Computed values

According to harmonic transition-state theory on r2SCAN+rVV10//rev-vdW-DF2, HCHO* → CH₂* + O* on Rh(111) already carrying 9.9 × 10¹⁴ CO/cm² (1.01 nm² cell) (remark: the same calculation in rev-vdW-DF2 missed its lab check on clean surfaces' barriers; the slab's lower magnetic state isn't used) has a log10 of the forward rate constant in s⁻¹ (200 °C) of -3.3, a log10 of the forward rate constant in s⁻¹ (300 °C) of -0.6, a log10 of the forward rate constant in s⁻¹ (400 °C) of 1.3, a log10 of the backward rate constant in s⁻¹ (300 °C, per site at unit coverages) of 1.6 and a log10 of the reaction probability per collision from the gas (300 °C, if the layer doesn't block it) of -8.7.
According to harmonic transition-state theory on optB88-vdW//rev-vdW-DF2, cleavage of the Al–EtCp bond in adsorbed Al(CH₃CH(CH₂)CH₃)2(EtCp) to give Al(CH₃CH(CH₂)CH₃)2* + EtCp* on NiAl(100), Al-terminated (remark: the same calculation in rev-vdW-DF2 missed its lab check on barriers; a bond is so stretched that an adsorbate may be little more than its pieces; an adsorbate's ring lies on the surface, and has nearly left its metal; the path may not begin at the reactant's pose; further bonds break past the saddle) has a log10 of the forward rate constant in s⁻¹ (200 °C) of 5.7, a log10 of the forward rate constant in s⁻¹ (300 °C) of 7.0 and a log10 of the forward rate constant in s⁻¹ (400 °C) of 7.9.
According to harmonic transition-state theory on rev-vdW-DF2, the detachment of a ligand from Ir(acac)3* to form Ir(acac)2* and acac* on the (100) facet of iridium (acac: acetylacetonate) (remark: this method missed its lab check on barriers; DFT didn't follow the whole path) has a log10 of the forward rate constant in s⁻¹ (200 °C) of -4.4, a log10 of the forward rate constant in s⁻¹ (300 °C) of -1.4, a log10 of the forward rate constant in s⁻¹ (400 °C) of 0.7, a log10 of the backward rate constant in s⁻¹ (300 °C, per site at unit coverages) of -22.5 and a log10 of the reaction probability per collision from the gas (300 °C) of 0.0.
According to harmonic transition-state theory on RPBE//rev-vdW-DF2, the reaction AlH2(N(CH3)2)* → AlH2* + N(CH3)2* on Al/Ru-terminated RuAl(110) has a log10 of the forward rate constant in s⁻¹ (200 °C) of -5.8, a log10 of the forward rate constant in s⁻¹ (300 °C) of -2.8, a log10 of the forward rate constant in s⁻¹ (400 °C) of -0.8, a log10 of the backward rate constant in s⁻¹ (300 °C, per site at unit coverages) of 10.6 and a log10 of the reaction probability per collision from the gas (300 °C) of 0.0.
According to harmonic transition-state theory on RPBE//rev-vdW-DF2, (CH₃)₂NNH₂* dissociation into CH₃N(CH₂)NH₂* + H* on the Mo(110) surface at an acac coverage of 2.3 nm⁻² (1.75 nm² cell, acac: acetylacetonate) (remark: the layer has a lower arrangement that the search missed; may be too fast, as any rise to the separated fragments isn't counted; the reactant is unbound in this method, so this means little) has a log10 of the forward rate constant in s⁻¹ (200 °C) of 7.9, a log10 of the forward rate constant in s⁻¹ (300 °C) of 8.7 and a log10 of the forward rate constant in s⁻¹ (400 °C) of 9.4.
At the harmonic transition-state theory on RPBE//rev-vdW-DF2 level, the reaction Ru(cymene)(chd)* + O* → Ru(cyclo[C(CH(CH3)2)CHCHC(CH2)CHCH])(chd)* + OH* on Ru(0001) precovered with 5.0 O per nm² (1.59 nm² cell, chd: 1,3-cyclohexadiene, cymene: p-cymene) (remark: may be too fast, as any rise to the separated fragments isn't counted) shows a log10 of the forward rate constant in s⁻¹ (200 °C, per site at unit coverages) of -9.7, a log10 of the forward rate constant in s⁻¹ (300 °C, per site at unit coverages) of -5.8 and a log10 of the forward rate constant in s⁻¹ (400 °C, per site at unit coverages) of -3.1.
According to harmonic transition-state theory on r2SCAN+rVV10//rev-vdW-DF2, the reaction Ti(CH3)2Cp2* → Ti(CH3)2(Cp)* + (Cp)* on Si-terminated C54-TiSi2(111) precovered with 2.8 (Cp) per nm² (1.82 nm² cell) (remark: the same calculation in rev-vdW-DF2 missed its lab check on clean surfaces' barriers; may be too fast, as any rise to the separated fragments isn't counted) has a log10 of the forward rate constant in s⁻¹ (200 °C) of -11.0, a log10 of the forward rate constant in s⁻¹ (300 °C) of -6.9, a log10 of the forward rate constant in s⁻¹ (400 °C) of -4.0 and a log10 of the reaction probability per collision from the gas (300 °C, if the layer doesn't block it) of -17.1.
According to harmonic transition-state theory on r2SCAN+rVV10//rev-vdW-DF2, the reaction Si2Cl6* → 2 SiCl3* on Si-terminated IrSi(011) (axes b < a < c) precovered with 5.1 F per nm² (1.57 nm² cell) (remark: the same calculation in rev-vdW-DF2 missed its lab check on clean surfaces' barriers; only an estimate, as no saddle converged; may be too fast, as any rise to the separated fragments isn't counted) has a log10 of the forward rate constant in s⁻¹ (200 °C) of -16.1, a log10 of the forward rate constant in s⁻¹ (300 °C) of -11.1, a log10 of the forward rate constant in s⁻¹ (400 °C) of -7.5 and a log10 of the reaction probability per collision from the gas (300 °C, if the layer doesn't block it) of -22.9.
At the harmonic transition-state theory on RPBE//rev-vdW-DF2 level, the reaction Co(iPr-dad)2* → Co(CH3CH(CH3)NCHCNCH(CH3)CH3)(iPr-dad)* + H* on Co/Si-terminated CoSi(100) precovered with 14.1 Si per nm² (1.56 nm² cell, iPr-dad: 1,4-diisopropyl-1,4-diazabutadiene) (remark: the surface itself rearranges; may be too fast, as any rise to the separated fragments isn't counted; the reactant is unbound in this method, so this means little) shows a log10 of the forward rate constant in s⁻¹ (200 °C) of 6.0, a log10 of the forward rate constant in s⁻¹ (300 °C) of 7.3 and a log10 of the forward rate constant in s⁻¹ (400 °C) of 8.3.
At the harmonic transition-state theory on RPBE//rev-vdW-DF2 level, NiI₂* → NiI* + I* on the Ni/Si-terminated NiSi(010) surface (lattice parameters b < a < c) shows a log10 of the forward rate constant in s⁻¹ (200 °C) of 10.8, a log10 of the forward rate constant in s⁻¹ (300 °C) of 11.1, a log10 of the forward rate constant in s⁻¹ (400 °C) of 11.3 and a log10 of the backward rate constant in s⁻¹ (300 °C, per site at unit coverages) of 9.1.
At the harmonic transition-state theory on RPBE//rev-vdW-DF2 level, the reaction RuCl2(CO)3* → RuCl2(CO)2* + CO* on Ru/Si-terminated CsCl-type RuSi(110) precovered with 4.1 I per nm² (0.97 nm² cell) (remark: may be too fast, as any rise to the separated fragments isn't counted) shows a log10 of the forward rate constant in s⁻¹ (200 °C) of -19.4, a log10 of the forward rate constant in s⁻¹ (300 °C) of -14.2, a log10 of the forward rate constant in s⁻¹ (400 °C) of -10.5 and a log10 of the reaction probability per collision from the gas (300 °C, if the layer doesn't block it) of -30.2.
At the harmonic transition-state theory on rev-vdW-DF2 level, the reaction Ta((CH3)3CN)(HN(CH3)2)(N(CH3)2)(NH2)* → Ta((CH3)3CN)(N(CH3)2)(NH2)* + HN(CH3)2* on N-terminated ε-TaN(10-11) (remark: this method missed its lab check on barriers) shows a log10 of the forward rate constant in s⁻¹ (200 °C) of 8.1, a log10 of the forward rate constant in s⁻¹ (300 °C) of 9.1, a log10 of the forward rate constant in s⁻¹ (400 °C) of 9.9 and a log10 of the backward rate constant in s⁻¹ (300 °C, per site at unit coverages) of -3.8.
At the harmonic transition-state theory on optB88-vdW//rev-vdW-DF2 level, the reaction Al(Me-amd)Cl2* → Al(Me-amd)Cl* + Cl* on Al-terminated Ni2Al3(10-11) (Me-amd: N,N'-dimethylacetamidinate) (remark: the same calculation in rev-vdW-DF2 missed its lab check on barriers; the barrier may be far too high, as the path may not begin at the reactant's lowest pose) shows a log10 of the forward rate constant in s⁻¹ (200 °C) of 7.9, a log10 of the forward rate constant in s⁻¹ (300 °C) of 9.0, a log10 of the forward rate constant in s⁻¹ (400 °C) of 9.8, a log10 of the backward rate constant in s⁻¹ (300 °C, per site at unit coverages) of 5.0 and a log10 of the reaction probability per collision from the gas (300 °C) of 0.0.
According to harmonic transition-state theory on rev-vdW-DF2, SiCl₃N(CH₃)₂(ads) → SiCl₂N(CH₃)₂(ads) + Cl(ads) on HfSi(210) (Si termination, b < c < a setting) (remark: this method missed its lab check on barriers) has a log10 of the forward rate constant in s⁻¹ (200 °C) of 11.1, a log10 of the forward rate constant in s⁻¹ (300 °C) of 11.3, a log10 of the forward rate constant in s⁻¹ (400 °C) of 11.4, a log10 of the backward rate constant in s⁻¹ (300 °C, per site at unit coverages) of -6.9 and a log10 of the reaction probability per collision from the gas (300 °C) of -0.2.
At the harmonic transition-state theory on optB88-vdW//rev-vdW-DF2 level, the reaction Si2H6* → 2 SiH3* on Si-terminated Mo3Si(110) precovered with 7.4 Br per nm² (1.35 nm² cell) (remark: the same calculation in rev-vdW-DF2 missed its lab check on clean surfaces' barriers; the saddle has no imaginary mode on a rigid slab; the layer rearranges into a higher form than its reference, and a lower one may exist; the saddle is mainly another motion than the bond's breaking) shows a log10 of the forward rate constant in s⁻¹ (200 °C) of -28.7, a log10 of the forward rate constant in s⁻¹ (300 °C) of -22.1, a log10 of the forward rate constant in s⁻¹ (400 °C) of -17.5 and a log10 of the reaction probability per collision from the gas (300 °C, if the layer doesn't block it) of -33.8.
According to harmonic transition-state theory on optB88-vdW//rev-vdW-DF2, scission of surface-bound SiClCH₃ into surface-bound CH₃ and SiCl on the Co/Si termination of CoSi₂(110) (remark: the same calculation in rev-vdW-DF2 missed its lab check on barriers) has a log10 of the forward rate constant in s⁻¹ (200 °C) of 1.4, a log10 of the forward rate constant in s⁻¹ (300 °C) of 3.3, a log10 of the forward rate constant in s⁻¹ (400 °C) of 4.6 and a log10 of the backward rate constant in s⁻¹ (300 °C, per site at unit coverages) of 3.1.
According to harmonic transition-state theory on optB88-vdW//rev-vdW-DF2, Cu(dmap)2(ads) → Cu(CH₃N(CH₃)CH₂C(CH₃)O)(dmap)(ads) + H(ads) on θ-CuAl₂(001) with Al termination and 2.7 CH₃CH(CH₂)CH₃/nm² preadsorbed (1.83 nm² cell, dmap: 1-dimethylamino-2-propoxide) (remark: the same calculation in rev-vdW-DF2 missed its lab check on clean surfaces' barriers; the surface itself rearranges; the layer rearranges into a higher form than its reference, and a lower one may exist; the search may have missed a lower arrangement of the layer; may be too fast, as any rise to the separated fragments isn't counted) has a log10 of the forward rate constant in s⁻¹ (200 °C) of 1.1, a log10 of the forward rate constant in s⁻¹ (300 °C) of 3.3 and a log10 of the forward rate constant in s⁻¹ (400 °C) of 4.8.
According to harmonic transition-state theory on optB88-vdW//rev-vdW-DF2, the dissociation of PH₃* into PH₂* and H* on Si-terminated hexagonal MoSi₂(101̄1) (remark: the same calculation in rev-vdW-DF2 missed its lab check on barriers) has a log10 of the forward rate constant in s⁻¹ (200 °C) of 8.6, a log10 of the forward rate constant in s⁻¹ (300 °C) of 9.3, a log10 of the forward rate constant in s⁻¹ (400 °C) of 9.9 and a log10 of the reaction probability per collision from the gas (300 °C) of -0.2.
At the harmonic transition-state theory on rev-vdW-DF2 level, the reaction CCCHC(C)O* → CHCC* + CCO* on Al/Cu-terminated η2-CuAl(001) (axes b < c < a) (remark: this method missed its lab check on barriers; the surface itself rearranges; a much lower path may exist) shows a log10 of the forward rate constant in s⁻¹ (200 °C) of -1.4, a log10 of the forward rate constant in s⁻¹ (300 °C) of 1.3 and a log10 of the forward rate constant in s⁻¹ (400 °C) of 3.3.